DFT results

* a-InGaZnO4, O atom (bonded to 1 In, 1 Ga and 2 Zn; 2.75 Å from the defect) at interstitial H (charge -1; as H on metal; nearest metals Ga at 1.6 Å, Zn at 2.0 Å, Ga at 2.8 Å, In at 3.0 Å and Ga at 3.3 Å): HSE06 on r²SCAN geometries (remark: such values missed their lab check; a learned potential made the glass; usually not the lowest form at this charge; includes a lasting rearrangement of the glass) quadrupole coupling C_Q of ¹⁷O -2.62 MHz